AM05 gives the (010) surface of LaCoC2 (Cc) (8.1 Å film) (remark: doubtful: it includes the strain energy of another functional's geometry) a surface energy σ of 1.5 J/m^2.

DFT-LDA predicts that a (101̄0)-oriented surface of Hf₃Ir₂CuAl₃ (P6̄2m) (18.6 Å slab) (remark: doubtful: it includes the strain energy of another functional's geometry) has a surface energy σ of 2.6 J/m^2.

HSEsol+SOC gives a (110)-oriented surface of WRuGe₂ (Fm3̄m) (6.5 Å slab) (remark: doubtful: it includes the strain energy of another functional's geometry) a surface energy σ of 1.4 J/m^2.

DFT (PBEsol) predicts that a (010)-oriented surface of NbFeGe (Pnma) (9.5 Å slab) has a surface energy σ of 2.5 J/m^2.

r2SCAN+D3(BJ)-ATM+SOC predicts that a (110)-oriented surface of CuAlGe (F4̄3m) (10.1 Å slab) has a surface energy σ of 1.3 J/m^2.

PET-OMAD-S (machine-learned potential) gives a (101̄1)-oriented surface of RbBS₂ (R3̄c) (11.2 Å slab) a surface energy σ of 0.1 J/m^2.

hybrid DFT (HSE06) gives a (100)-oriented surface of ScHfTaO₆ (P4₂nm) (7.2 Å slab) a surface energy σ of 1.3 J/m^2.

HSE12+SOC gives a (101̄0)-oriented surface of Ba₂MgF₆ (P3̄m1) (5.0 Å slab) (remark: doubtful: it includes the strain energy of another functional's geometry) a surface energy σ of 0.7 J/m^2.